Q: What does rev-vdW-DF2//r2SCAN+rVV10 give for the reaction Mo(NtBu)2(NMe2)2 → Mo(NtBu)(NMe2)2* + NtBu* (Mo(NtBu)2(NMe2)2 = bis(tert-butylimido)bis(dimethylamido)molybdenum) at a full inhibitor layer of ethanol (bound by EtOH → C2H5O* + ½ H2; 5.9 per nm²), less one molecule per cell, on bare Mo(110) (1.54 nm² cell) (remark: not checked against measurements; a product has no bond to the surface, and might desorb; the reference layer relaxed to a lower form)?
A: The energy change of reaction from isolated reactants to adsorbed products is 2.75 eV.

Q: What does rev-vdW-DF2 give for CH3CH(CH2)NCHCNC adsorbed on Ni-terminated δ-Ni2Si(100) (axes b < a < c)?
A: The net charge of the adsorbed species by Bader analysis is -1.25 e, the work function change upon adsorption at one adsorbate per 1.05 nm² is -0.58 eV and the maximum harmonic vibrational wavenumber of the adsorbate is 3022 cm⁻¹.